InGaZnO4 with an amorphous structure, O atom (bonded to 2 In, 1 Ga and 1 Zn at 1.85 to 2.19 Å), defect-free, quenched sample 2
functional: r2SCAN with semicore states
remark: such values missed their lab check; a learned potential made the glass
quadrupole coupling C_Q of ¹⁷O: -2.28 MHz